At the r²SCAN level, Ca5Rh2Ag2 [Cmce] shows a principal EFG component Vzz at the Rh site of 0.51 ×10²¹ V/m², a quadrupole asymmetry parameter for rhodium of 0.86, a principal EFG component Vzz at the Ag site of -2.45 ×10²¹ V/m² and a quadrupole asymmetry parameter for silver of 0.23.

At the r²SCAN level, Mn₃PdPt₄ [No. 65] shows a cell volume per atom of 14.8 A^3/atom.

According to r²SCAN+rVV10, Li(H2Se)(SeH) [C2/m] has a b-axis hole mass mh,b of 0.90 m₀, a valence-band hole effective mass at an angle of 16° to the reciprocal axis a* of 0.93 m₀ and an effective mass of holes at 16° to the c-axis of 13 m₀.

According to r²SCAN+U, Ba3FeSbO7 [I4mm] has a second-order elastic constant C11 of 218 GPa, a second-order elastic constant C12 of 75.8 GPa, a second-order elastic constant C13 of 63.9 GPa, a second-order elastic constant C33 of 118 GPa, a second-order elastic constant C44 of 45.8 GPa and a second-order elastic constant C66 of 88.1 GPa.